Computed values

formula & system & functional & remark & interatomic potential at 1.1 Å [eV] & interatomic potential at 1.2 Å [eV] & interatomic potential at 1.3 Å [eV] & interatomic potential at 1.4 Å [eV] & interatomic potential at 1.5 Å [eV] & interatomic potential at 1.6 Å [eV] \\
\hline
zirconium–antimony neutral-atom pair in isolation & lowest potential curve found, separated-atom asymptote set to zero & scalar-relativistic r2SCAN & not checked against measurements; r2SCAN's free Zr atom has a configuration that isn't the lowest in CCSD(T) & 163.4 & 110.9 & 74.88 & 50.45 & 33.96 & 22.85 \\